Computed values

formula & functional & remark & thermochemical onset at 0 K [eV] \\
\hline
dissociative electron capture by gaseous TaCl2Br2 to give TaCl2Br⁻ and atomic bromine & PBE0-D3(BJ)//ωB97X-D3(BJ) & not checked against measurements & 2.28 \\
electron-impact ion-pair formation from gas-phase B(CO) giving CO⁺ + B⁻ & ωB97M-V//ωB97X-D3(BJ) & not checked against measurements & 14.83 \\
the gas-phase dissociative electron attachment e⁻ + RuCpCl → RuCp⁻ + Cl & ωB97M-V//ωB97X-D3(BJ) & not checked against measurements; a ground state's spin is unsure & 4.37 \\
the gas-phase dissociative ionization e⁻ + CrO2HEt → Cr(O)HEt⁺ (rearranged) + O + 2 e⁻ & B2GP-PLYP-D3(BJ)//ωB97X-D3(BJ) & not checked against measurements; the double hybrid and the other functionals disagree; spin-contaminated & 13.61 \\